{"formula": "SnFe8", "sg": "R-3, No. 148", "case": "(2-1-13) slab", "xc": "r²SCAN", "surface energy [J/m2]": 2.1}